compound  symmetry  case  theory  remark  principal ²⁹Si hyperfine value (smallest in size) [MHz]  principal ²⁹Si hyperfine value (middle in size) [MHz]  principal ²⁹Si hyperfine value (largest in size) [MHz]
diamond cubic Si  Fd-3m  In on Si's site next to Te on Si's site, charge 0, spin 1/2, about C3v symmetry, nucleus: Si with 4 Si at 2.36 Å, 4.27 Å from the atom with the most spin, mean of 3 alike  hybrid DFT (HSE06)  the cell is far too small for this state; rough, as it's sensitive to the k-mesh; the isotropic part lacks core polarization  -13.8  -14.0  -14.1